With DFT-r2SCAN, we obtain for a substitutional silicon impurity at the hafnium site paired with a substitutional fluorine impurity at the oxygen site (Si_Hf–F_O) in baddeleyite-type hafnium oxide (net charge -1, at the O lattice position having 4 Hf atoms 2.14 to 2.25 Å away) (remark: such values missed their lab check) an O 1s XPS binding energy shift from the pristine host (initial-state approximation, one atom 3.2 Å away from the defect center) of -0.84 eV, an O 1s XPS binding energy shift from the pristine host (initial-state approximation, one atom 3.4 Å away from the defect center) of -0.20 eV, an O 1s XPS binding energy shift from the pristine host (initial-state approximation, one atom 3.5 Å away from the defect center) of -0.21 eV, an O 1s XPS binding energy shift from the pristine host (initial-state approximation, one atom 3.7 Å away from the defect center) of -0.21 eV, an O 1s XPS binding energy shift from the pristine host (initial-state approximation, one atom 5.2 Å away from the defect center) of -0.33 eV and an O 1s XPS binding energy shift from the pristine host (initial-state approximation, one atom 5.4 Å away from the defect center) of -0.32 eV. Calculations on CH3CHC* → CH2CHC* + H* on Mo(321) with harmonic transition-state theory on rev-vdW-DF2 (remark: this method missed its lab check on barriers) yield a 200 °C forward rate constant, log10(k/s⁻¹) of 11.9, a 300 °C forward rate constant, log10(k/s⁻¹) of 12.1, a 400 °C forward rate constant, log10(k/s⁻¹) of 12.2 and a log10 of the reverse rate constant in s⁻¹ at 300 °C, per site at unit coverages of 4.1. Calculations on the oxidation of the Si–Si bond in the silicon cluster model Si(OH)3-SiH3 by HO2⁻ in aqueous solution (stepwise oxidation, etchant concentration 1 mol/L, no extra explicit H2O) with r2SCAN-D4/SMD//B3LYP-D4 (remark: this method missed its lab check; with so few waters the separated reactants lie too high, so the etchant seems too reactive) yield a Gibbs free energy of the reactant complex relative to the separated reactants at 25 °C of -42.3 kJ/mol, a G(TS1) − G(separated reactants) for Si–O bond formation with H transfer at 25 °C of -7.6 kJ/mol, a Gibbs free energy change for forming the intermediate adduct from the separated reactants at 25 °C of -40.9 kJ/mol, a ΔG‡ of TS2 for Si–O formation with Si–Si cleavage, O–O cleavage and H transfer at 25 °C, measured from the separated reactants of -49.4 kJ/mol and a Gibbs free energy of the product complex relative to the separated reactants at 25 °C of -570.2 kJ/mol. With r2SCAN with a full core hole, we obtain for an O atom (neighbours In at 2.00 Å (which has 5 O), In at 2.07 Å (5 O), In at 2.10 Å (6 O)) in amorphous In-Ga mixed oxide with a molar In-to-Ga ratio of 3:1 (pristine, quenched model 2, 1 eV broadening, energies calibrated against the measured ZnO peak) (remark: such values missed their lab check; a learned potential made the glass) an oxygen K-edge photoabsorption onset (defined by σ reaching 0.25 Mb) of 531.78 eV, a centroid energy of the O K-edge absorption spectrum between 528 and 548 eV of 538.01 eV, a X-ray absorption peak energy Ep (O K edge, 1st of 2 peaks) of 533.2 eV and an absorption peak position E_peak at the O K edge (peak 2 of 2) of 537.6 eV. With RPBE + defect scattering theory, we obtain for a substitutional magnesium impurity at the aluminum site (Mg_Al) in cubic IrAl (Pm-3m, #221) (remark: not checked against measurements; may not be converged with the cell's size; spin-orbit coupling would change it) a residual resistivity per atomic percent in the dilute limit of 0.689 μΩ cm per at.%. With harmonic transition-state theory on optB88-vdW//rev-vdW-DF2, we obtain for the surface step RuCl4* + H* ⟶ RuCl3* + HCl* on RuAl(100) terminated by Al (remark: the same calculation in rev-vdW-DF2 missed its lab check on barriers; only an estimate, as no saddle converged) a log10 of the site-normalized forward rate constant in s⁻¹ at unit coverages, 200 °C of -14.2, a log10 of the site-normalized forward rate constant in s⁻¹ at unit coverages, 300 °C of -9.1 and a log10 of the site-normalized forward rate constant in s⁻¹ at unit coverages, 400 °C of -5.5. Calculations on the surface obtained by adsorbing 6.8 HBr per nm² on the bare (111) face of bixbyite-structured In2O3 (1.78 nm² surface cell) with r2SCAN+rVV10 (remark: a rebuilt layer, which a real surface needn't reach) yield an initial mean Bader charge on lifted surface In with 3 bonds to added Br of 1.91 e, a mean Bader charge of lifted surface In bonded to 3 Br from the added atoms, after modification of 1.55 e, a mean intact In–O back-bond length prior to modification for a raised surface In atom that binds 3 added Br of 2.146 Å and a mean bond length after surface treatment for the retained back bonds to oxygen of a lifted surface indium atom binding 3 added Br of 2.124 Å. With RPBE, we obtain for Os-Al divacancy in OsAl (Pm-3m) (remark: not checked against measurements; its lowest form is 2 × Os vacancy plus Os on Al's site; uses lower magnetic states in which it wasn't relaxed) a binding energy of the complex for 2 × Os vacancy and Os on Al's site (positive if bound) of 0.80 eV. With RPBE ΔSCF on r2SCAN+rVV10 geometries, we obtain for an Ir atom (bonded to H and 9 C) of intact adsorbed (1,3-cyclohexadiene)(methylcyclopentadienyl)iridium on Ir(111) with a quarter monolayer of O adsorbed at fcc hollows in a (2×2) pattern (adsorbate coverage of 0.98 per nm²) (remark: its lab check passed, but had no case like this; less sure for a transition metal in a compound) an Ir 4f7/2 BE (vs. EF, one-point calibration to experiment) of 61.86 eV and an Ir 4f7/2 core-level shift with respect to the substrate line of 1.06 eV. Calculations on the As–Sr pair (neutral atoms, isolated) (lowest-energy electronic solution found, interaction potential in units of the bare nucleus–nucleus Coulomb energy) with scalar-relativistic r2SCAN (remark: not checked against measurements) yield a screening function of the repulsive pair potential at 0.3 Å of 0.134, a screening function of the repulsive pair potential at 0.35 Å of 0.105, a screening function of the repulsive pair potential at 0.4 Å of 0.0837, a screening function of the repulsive pair potential at 0.45 Å of 0.0672, a screening function of the repulsive pair potential at 0.5 Å of 0.0552 and a screening function of the repulsive pair potential at 0.6 Å of 0.0367. With ωB97X-D3(BJ), we obtain for gaseous BrF3⁻ (doublet, anion of: bromine trifluoride) a zero-point energy of 0.114 eV. With ωB97M-V//ωB97X-D3(BJ), we obtain for gaseous ZnMe(OMe) (name: methoxo(methyl)zinc) (remark: not checked against measurements) a vertical ionization energy of 9.46 eV and a first adiabatic ionization energy of 9.06 eV. With rev-vdW-DF2, we obtain for the CF2C(O)CC(CF3)O adsorbate on Rh(211) a net charge of the adsorbed species by Bader analysis of -1.11 e, a work-function difference between the surface with and without the adsorbate, one adsorbate per 1.78 nm² of 0.42 eV and an ω_max of the adsorbate (harmonic) of 1398 cm^-1. Calculations on a Ga atom (bonded to 4 O; 3.33 Å from the defect) at interstitial H (charge +1; as a hydroxyl; nearest metals Zn at 2.5 Å, In at 2.6 Å, In at 2.9 Å, In at 3.1 Å and Ga at 3.2 Å) in amorphous In-Ga-Zn oxide (In:Ga:Zn = 4:2:3) with DFT-r2SCAN (remark: such values missed their lab check; a learned potential made the glass) yield a quadrupole interaction constant C_Q of the ⁷¹Ga nucleus of 17.0 MHz and an asymmetry ηQ of the quadrupole coupling tensor of 0.79. Calculations on SiN adsorbate on Al3Ta(110), Al-terminated with optB88-vdW//rev-vdW-DF2 (remark: the same calculation in rev-vdW-DF2 missed its lab check) yield a reaction energy to form it from the gases NH3, SiH4 and H2 of -0.58 eV. With rev-vdW-DF2, we obtain for the reaction O2* → 2 O* on Si-terminated MnP-type RhSi(011) (axes b < a < c) (remark: not checked against measurements) a reaction energy for separately adsorbed reactants and products of -2.35 eV.